DFT results

## baddeleyite-type HfO2, Li interstitial defect
DFT-r2SCAN results
Bader charge of the Li atom (defect charge +1): 0.87 e